a normal near-interface C-C bond in model 4 of the polar-face SiO2/4H-SiC stack (1.1 Å into the 4H-SiC from interface 1, the Si face, (0001), of 4H-SiC against SiO2, total charge 0, reaction: C-C + H2O → C-OH + H-C) was studied in HISS (remark: one path at one site in one model; not checked against measurements), where its energy at the top of the minimum-energy path relative to the unreacted neutral site and isolated H2O equals 3.65 eV and its final-state energy, E_FS, with the bare neutral site and H2O in the gas phase as the energy zero equals 1.24 eV.